First-principles data

| formula | system | theory | remark | result |
|---|---|---|---|---|
| gaseous AlH2Br | name: bromodihydridoaluminium | binary-encounter-Bethe (BEB) theory on G0W0 levels//ωB97X-D3(BJ) | not checked against measurements | kiz (Maxwellian, Te = 2 eV) 2.3e-16 m³/s; kiz (Maxwellian, Te = 3 eV) 2.1e-15 m³/s; kiz (Maxwellian, Te = 5 eV) 1.4e-14 m³/s; kiz (Maxwellian, Te = 10 eV) 6.8e-14 m³/s |
| gaseous MoI2 | name: molybdenum diiodide | binary-encounter-Bethe (BEB) theory on G0W0 levels//ωB97X-D3(BJ) | not checked against measurements | kiz (Maxwellian, Te = 2 eV) 1.2e-15 m³/s; kiz (Maxwellian, Te = 3 eV) 7.7e-15 m³/s; kiz (Maxwellian, Te = 5 eV) 4e-14 m³/s; kiz (Maxwellian, Te = 10 eV) 1.6e-13 m³/s |
| gaseous ScCl2(OMe) | name: dichloro(methoxo)scandium | binary-encounter-Bethe (BEB) theory on G0W0 levels//ωB97X-D3(BJ) | not checked against measurements | kiz (Maxwellian, Te = 2 eV) 3e-16 m³/s; kiz (Maxwellian, Te = 3 eV) 2.9e-15 m³/s; kiz (Maxwellian, Te = 5 eV) 2e-14 m³/s; kiz (Maxwellian, Te = 10 eV) 1.1e-13 m³/s |
| gaseous Nb(NEt2)3 | name: tris(diethylamido)niobium | binary-encounter-Bethe (BEB) theory on G0W0 levels//ωB97X-D3(BJ) | not checked against measurements | kiz (Maxwellian, Te = 2 eV) 3.7e-15 m³/s; kiz (Maxwellian, Te = 3 eV) 1.8e-14 m³/s; kiz (Maxwellian, Te = 5 eV) 8.9e-14 m³/s; kiz (Maxwellian, Te = 10 eV) 4e-13 m³/s |
| gaseous YCl2(OMe) | name: dichloro(methoxo)yttrium | binary-encounter-Bethe (BEB) theory on G0W0 levels//ωB97X-D3(BJ) | not checked against measurements | kiz (Maxwellian, Te = 2 eV) 3.7e-16 m³/s; kiz (Maxwellian, Te = 3 eV) 3.4e-15 m³/s; kiz (Maxwellian, Te = 5 eV) 2.3e-14 m³/s; kiz (Maxwellian, Te = 10 eV) 1.2e-13 m³/s |
| gaseous PtBr2 | name: platinum dibromide | binary-encounter-Bethe (BEB) theory on Hartree-Fock orbitals with an ωB97M-V threshold | not checked against measurements | kiz (Maxwellian, Te = 2 eV) 2.7e-16 m³/s |
| gaseous Ir(EtCp)2 | name: bis(ethylcyclopentadienyl)iridium | binary-encounter-Bethe (BEB) theory on G0W0 levels//ωB97X-D3(BJ) | not checked against measurements | kiz (Maxwellian, Te = 2 eV) 4.7e-15 m³/s; kiz (Maxwellian, Te = 3 eV) 2.1e-14 m³/s; kiz (Maxwellian, Te = 5 eV) 9.1e-14 m³/s; kiz (Maxwellian, Te = 10 eV) 3.8e-13 m³/s |
| gaseous Ni(CO)2(CNMe) | name: dicarbonyl(methyl isocyanide)nickel | binary-encounter-Bethe (BEB) theory on Hartree-Fock orbitals with an ωB97M-V threshold | not checked against measurements; its ionization threshold is unsure | kiz (Maxwellian, Te = 2 eV) 4.3e-16 m³/s; kiz (Maxwellian, Te = 3 eV) 2.6e-15 m³/s |